Computed values

Calculations on Ti3NbC2 (space group R-3m) with r²SCAN yield a surface energy γ of the lowest-energy face in its most stable termination at the carbon-rich limit of 1.98 J/m² and an electron work function for the energetically most favorable surface orientation and termination in the carbon-rich limit of 4.59 eV. With vdW-DF-cx, we obtain for GeSb2Se4 (space group R-3m) a ρ of 5.96 g/cm³ and an E_hull (compound itself excluded from the hull) of -2 meV/atom. With r²SCAN+rVV10, we obtain for MgZn4S5 (space group I-4) an enthalpy of formation of -1.10 eV per atom. Calculations on Ca4Ti4O11 (space group Pm) with r²SCAN yield a magnetization M of 0.11 μB per atom. With r²SCAN, we obtain for AgPtTeO6 (space group C2/c) a B_0 of 110 GPa. With HSE06, we obtain for GdSnSbO6 (space group P312) a calculated VBM–CBM gap of 4.90 eV. Calculations on the (10-10) surface of potassium nonachlorodimolybdate(III) (space group P63/m) with r²SCAN+U+rVV10 yield an E_vac − E_VBM of 6.36 eV. With r²SCAN, we obtain for Li4ZnSi (space group P6/mmm) a magnetization M of 0.00 μB per atom.